Simulation summary

| formula | space group | method | remark | mixing enthalpy with respect to P4/ncc WO3 and P4/ncc MoO3 [meV atom⁻¹] |
|---|---|---|---|---|
| MoWO6 | P4/n | MACE-MPA-0 (machine-learned potential) | doubtful: the cell and its end members may not have kept one structure | 7.321 |